Calculated properties

clean Si(100)-p(2×2) surface with asymmetric dimers, Si atom (in SiH3; bonded to 3 H, and to Si of the surface) of reacted SiH3(NMe2) (split into SiH3 (on Si) and C2H6N (on Si)), coverage 0.85 per nm² by r2SCAN+rVV10 (remark: other products may be lower) -> bond length Si-H 1.49 Å, bond length Si-Si (to the surface) 2.34 Å, height above the adsorbate-free surface's top heavy atom 1.9 Å